{"compound": "PdSi/Si (001), with interfacial H", "method": "DFT (r2SCAN)", "energy per unit interface area [J/m^2]": 1.05}
{"compound": "oP₁₀-CrB₄ (001) deposited on hexagonal WB₂ (0001)", "method": "r2SCAN+rVV10", "work of interfacial separation [J/m^2]": 5.91, "minimum atom–atom distance between film and substrate [Å]": 2.19, "ΔΦ (CrB₄ relative to WB₂) [eV]": 0.15}
{"compound": "trigonal BaSb₂O₆ (11-20) deposited on rhombohedral La₄Ti₃O₁₂ (0001)", "method": "r2SCAN+rVV10", "work of interfacial separation [J/m^2]": 1.37, "minimum atom–atom distance between film and substrate [Å]": 2.04, "interface dipole [eV]": 2.03}
{"compound": "Ni₃B/Si (110)", "method": "r2SCAN with HSE06 band edges", "remark": "this method failed its lab check", "Schottky barrier height for electrons [eV]": 0.51, "Schottky barrier height for holes [eV]": 0.61}